formula; symmetry; case; experimental value; theory; remark; result
ordered Ge0.5Si0.5O2; No. 113; neutral vacant germanium site, 24-atom simulation cell; -; PBE; doubtful: the moment doesn't fit the electron count, so bands are partly filled on this k-mesh; "net spin moment of the cell 3.684 μB; largest spin moment on one atom 0.451 μB"
Nb3CN2; No. 71; (010) surface plane, film thickness 4.4 Å; -; PBE; -; density of states within about 0.2 eV of the Fermi level 0.530 states/eV per atom
NbSSe; Pm; -; -; PBE+D3(BJ); -; density of states within about 0.2 eV of the Fermi level 0.787 states/eV per atom
Mn3Co2IrGe6; Cmmm; -; -; LDA; -; "density of states within about 0.4 eV of the Fermi level 0.678 states/eV per atom; spin polarisation near the Fermi level 9.24 %; largest spin moment on one atom 1.766 μB"
Pb6S3SeTe2; No. 12; (100) surface plane, film thickness 19.8 Å; -; PBE; -; ionization energy 4.58 eV
HFeSe2; No. 58; -; -; LDA; doubtful; "density of states within about 0.2 eV of the Fermi level 0.583 states/eV per atom; spin polarisation near the Fermi level 1.08 %"
BaSrHfZrO6; No. 47; -; -; PET-OMat-S (machine-learned potential); doubtful: the cell and its end members may not have kept one structure; energy of mixing from Ba2HfZrO6 and Sr2HfZrO6 in the P4/mmm structure 1.719 meV/atom
delta1-molybdenum mononitride; -; -; MoN (phase not stated): formation enthalpy = -17 kcal/mol, or -0.369 eV/atom; SevenNet-l3i5 (machine-learned potential); -; formation energy -0.34 eV per atom
WSnTe3Se; C2/m; -; -; r2SCAN; -; "mean distance from Te to its 3 nearest neighbours 2.890 Å; mean distance from Se to its 3 nearest neighbours 2.642 Å"
TiCoCuAl; No. 25; (110) surface plane, film thickness 8.7 Å; -; LDA; -; density of states within about 0.2 eV of the Fermi level 1.011 states/eV per atom
Pt2Mo-type VNi2; No. 71; (001) surface plane, film thickness 15.0 Å; -; PBE; -; density of states within about 0.2 eV of the Fermi level 1.087 states/eV per atom
SnPb3S4; No. 221; -; -; HSE06; doubtful: it includes the strain energy of another functional's geometry; energy of mixing from PbS and SnS in the Fm-3m structure 2.367 meV/atom
orthorhombic lithium selenoindate; -; (010) surface plane, film thickness 8.4 Å; -; rev-vdW-DF2; doubtful: it includes the strain energy of another functional's geometry; surface energy 0.47 J/m²
InGa3SeS3; No. 156; arsenic replacing selenium, 1-in-4 replacement; -; LDA; doubtful: the moment doesn't fit the electron count, so bands are partly filled on this k-mesh; "net spin moment of the cell 0.526 μB; largest spin moment on one atom 0.048 μB"
wurtzite aluminum monophosphide; -; sulfur replacing phosphorus, 1-in-18 replacement; undoped AlP (zincblende, F-43m): band gap = 2.42 eV (300 K, indirect); PBE; -; "calculated widest gap near the Fermi level 1.958 eV; calculated gap between filled and empty levels 0.000 eV"
Ti2NbAl9; No. 12; neutral vacant aluminum site (site 5 of 5), relative to the pure elements, supercell of 36 atoms; -; PBEsol; -; formation energy 2.75 eV